DFT (r2SCAN) gives a neutral sodium vacancy in NaCu2 [Fd-3m] (48-atom cell, Cu-rich) (remark: doubtful) a formation energy of 1.44 eV.